First-principles data

Crystal, Case, Functional, Remark, Net Rh growth per cycle (100 °C) [atoms/nm²], Net Rh growth per cycle (200 °C) [atoms/nm²], Net Rh growth per cycle (300 °C) [atoms/nm²], Net Rh growth per cycle (400 °C) [atoms/nm²]
"thermal Rh ALD recipe on Rh(111) with a Rh(HFAC)(CO)2 dose, then a dose of O3, then one of H2", "doses: 10 Pa for 2 s then 100 Pa for 10 s then 100 Pa for 10 s, with 5 s purges, hfac: hexafluoroacetylacetonate", a mean-field microkinetic model on optB88-vdW//rev-vdW-DF2 (worse than guessing on published processes), "this model missed its lab check; the model has no sink for the precursor's carbon, so any that stays limits growth; self-limited growth", 0.21, 3.2, 3.3, 4.0